formula  space group  system  method  remark  result
Ru(0001), with a quarter layer of O in hcp hollows (2×2)  -  surface Ru atom (bonded to 9 Ru, and to N of the adsorbate; 1.2 Å below the adsorbate-free surface's top heavy atom) beside intact adsorbed NH2, coverage 0.99 per nm²  PBEsol ΔSCF on r2SCAN+rVV10 geometries  -  core-level Ru 3d5/2 binding energy (from the Fermi level, calibrated to one measured line) 279.78 eV; core-level Ru 3d5/2 binding-energy shift (relative to the substrate's own line) -0.21 eV
bare Mo(110) slab  -  bis(tert-butylimido)bis(dimethylamido)molybdenum adsorbed on a full inhibitor layer of pyridine (bound by pyridine → C5H4N* + ½ H2; 4.6 per nm²), cell footprint 1.54 nm²  optB88-vdW//r2SCAN+rVV10  not checked against measurements  molecular adsorption energy (negative if bound) -0.98 eV
Zr-N bond-breaking reaction in wet etching of an oxidized zirconium nitride surface (modeled as the cluster ZrF3-NHZr(OH)3) by aqueous HF2⁻  -  1 M etchant, 3 more waters treated explicitly, bond from the metal to the incoming group forms first  ωB97M-V/SMD//B3LYP-D4  this method missed its lab check; includes the metal's uptake of water; the metal may hold too few waters; forms with a further bridge, which can be much lower, were left out  electronic energy of the reactant complex relative to the separated reactants -236.5 kJ/mol; electronic energy of the first transition state relative to the separated reactants (Zr-F forms) -214.2 kJ/mol; electronic energy of the first intermediate relative to the separated reactants (with the bond whole and a new group other than water on the metal) -297.0 kJ/mol; electronic energy of the second transition state relative to the separated reactants (Zr-F forms) -249.5 kJ/mol; electronic energy of the second intermediate relative to the separated reactants (with the bond whole and a new group other than water on the metal) -340.1 kJ/mol; electronic energy of the third transition state relative to the separated reactants (Zr-N breaks) -248.6 kJ/mol
Al-for-Ru substitution at the coincidence-type interphase boundary between (110)-oriented RuAl and (0001)-oriented Ti  -  substituting on the most open Ru site, one antisite atom per 1.26 nm², matched at 10:18 surface cells, rotated by 5.3°, Ti strained by -2.2% and -4.2%  r2SCAN  not checked against measurements; an idealized interface, with no sites tried inside the Ti; a lower structure may exist; a lower, rearranged form isn't counted  segregation energy from a substitutional site in bulk RuAl (negative if bound) 0.46 eV
AlCu(310)  C2/m, No. 12  outer planes as cut: Al/Al/Al/Cu at depths of 0.0/0.1/0.2/0.5 Å, axes: 12.1 × 4.1 × 6.9 Å  rev-vdW-DF2  not checked against measurements  surface energy (at mid-range chemical potentials) 1.50 J/m²; surface energy (Al-poor limit) 1.54 J/m²; surface energy (Al-rich limit) 1.45 J/m²
coincidence interface of Cu(111) with O-terminated α-quartz SiO2(0001)  -  commensurate 4:1 interface supercell, rotated 0°, SiO2 strained 2.8%/2.8%  r2SCAN+rVV10  the same calculation in r2SCAN missed its lab check; an idealized interface; the bare oxygen-rich face may have a lower form; the clean interface may be only metastable  work of adhesion 4.09 J/m²; work of separation (each face keeping its interfacial atoms) 4.60 J/m²
single gas-phase pair of neutral Ne and Na atoms  -  ΔE = E_pair − ΣE_atom, lowest electronic state identified  scalar-relativistic r2SCAN  not checked against measurements  interaction energy (0.35 Å apart) 787.0 eV; interaction energy (0.4 Å apart) 553.8 eV; interaction energy (0.45 Å apart) 399.7 eV; interaction energy (0.5 Å apart) 295.9 eV; interaction energy (0.6 Å apart) 175.4 eV; interaction energy (0.7 Å apart) 116.2 eV
Langmuir–Hinshelwood step Ti(CH3)Cl2(ad) + Al(CH3CH(CH2)CH3)3Cl(ad) → Ti(CH3CH(CH2)CH3)(CH3)Cl2(ad) + Al(CH3CH(CH2)CH3)2Cl(ad) on Al-terminated Al3Ti(110)  -  -  RPBE//rev-vdW-DF2  -  activation barrier from the separately adsorbed reactants 1.43 eV
(001)-oriented SrRuO3/P4mm-BaTiO3/SrRuO3 heterostructure with SrO-terminated electrodes under short-circuit boundary conditions  -  25 cation planes thick, ending in TiO2, cubic perovskite SrRuO3 strained to fit the film, abrupt single-domain model, planes counted from the interface that the polarization points away from  r2SCAN+rVV10  not checked against measurements  density of states at the Fermi level in cation plane 25 0.072 per eV per cation
wurtzite Ga0.75Sc0.25N with 8.33% Y on the cation sublattice  -  zero stress, single Ga32Sc12Y4N48 SQS, homogeneous polarization switching via the nonpolar h-BN-like phase  r2SCAN+rVV10  -  volume per cation site (at the transition state) 24.06 Å³; c/a ratio (at the transition state) 1.326; calculated band gap (at the transition state) 1.83 eV
gas-phase dissociative ionization e⁻ + Si(OH)2(OEt) → Si(OH)2⁺ + OEt + 2 e⁻  -  -  ωB97M-V//ωB97X-D3(BJ)  not checked against measurements; a structure keeps a stray imaginary mode  thermochemical threshold energy at 0 K 11.72 eV
H-covered Si(001)-2×1 with rebonded SB steps  -  reaction BCl3(g) + H* → BCl2* + HCl(g) (exchange with a surface group; the two bonds swap partners) at a surface Si atom that is rebonded to a step, cell cross-section 4.73 nm² parallel to the surface  transition-state theory on rev-vdW-DF2//r2SCAN+rVV10  not checked against measurements  log10 of the rate of crossing the barrier in s⁻¹ (from the gas at 1 Torr, per free site, 400 °C) -5.6; log10 of the rate of crossing the barrier in s⁻¹ (from the gas at 1 Torr, per free site, 600 °C) -3.7; log10 of the rate of crossing the barrier in s⁻¹ (from the gas at 1 Torr, per free site, 800 °C) -2.5; log10 of the rate of crossing the barrier in s⁻¹ (from the gas at 1 Torr, per free site, 1000 °C) -1.6; log10 of the rate constant of crossing the barrier in s⁻¹ (from the adsorbed state, 400 °C) 3.1; log10 of the rate constant of crossing the barrier in s⁻¹ (from the adsorbed state, 600 °C) 5.2
bare Cu(111)  -  surface Cu atom (bonded to 9 Cu, and to As of the adsorbate; 0.1 Å above the adsorbate-free surface's top heavy atom) beside intact adsorbed AsH3, coverage 1.14 per nm²  r2SCAN on r2SCAN+rVV10 geometries  -  Bader charge of Cu (ground state) 0.01 e; Bader charge of Cu (with the core hole, counting its charge) 0.52 e
reaction Ti(NH2)CpCl* → TiCpCl* + NH2* on N/Ti-terminated TiN(100)  -  -  rev-vdW-DF2  -  Ti-N distance in the transition state (breaking bond) 3.04 Å; magnitude of the transition state's imaginary frequency (rigid slab) 120 cm-1; net Bader charge on the adsorbate in the transition state -0.47 e; zero-point correction to the forward barrier -0.02 eV
NH3-aided reaction of Si(NH2)3-NHSiH3 (SiN cluster model) with liquid water to break the Si-N bond  -  extra explicit waters: 3, etchant: 1 M, mechanism: associative  LC-ωPBE-D3(BJ)/SMD//B3LYP-D4  this method missed its lab check  Gibbs energy of the reactant complex relative to the separated reactants (25 °C) 14.9 kJ/mol; Gibbs energy of the intermediate relative to the separated reactants (adduct, 25 °C) 65.6 kJ/mol; Gibbs energy of the second transition state relative to the separated reactants (Si-N breaks and H transfer, 25 °C) 58.2 kJ/mol; Gibbs energy of the product complex relative to the separated reactants (25 °C) -34.4 kJ/mol
amorphous In-Ga-Zn-O (In:Ga:Zn = 5:1:3)  -  Zn atom (bonded to 4 O; 3.54 Å from the defect) at an O vacancy (charge +2; the missing O was bonded to 2 In, 1 Ga and 1 Zn; nearest metals In at 2.3 Å, In at 2.3 Å, Zn at 2.5 Å, Ga at 2.9 Å and In at 3.3 Å)  r2SCAN  such values missed their lab check; a learned potential made the glass; the structure isn't a minimum in HSE06; includes a lasting rearrangement of the glass  quadrupole coupling C_Q of ⁶⁷Zn 26.4 MHz; field-gradient asymmetry η 0.43